Simulation summary

r²SCAN with HSE06 band edges predicts that a substitutional Sn impurity at the Ba site in rhombohedral BaTiO3 (using elemental reference phases for the atomic chemical potentials) (remark: not checked against measurements) has a defect formation energy E^f for a mid-gap Fermi level of 4.96 eV and a stable charge state q at midgap E_F of 0.00 e.
r²SCAN with HSE06 band edges gives a substitutional Se impurity at the O site in ZrSiO4 in I4_1/amd, tetragonal (using elemental reference phases for the atomic chemical potentials) (remark: not checked against measurements) a defect formation energy E^f for a mid-gap Fermi level of 7.21 eV and a stable charge state q at midgap E_F of 0.00 e.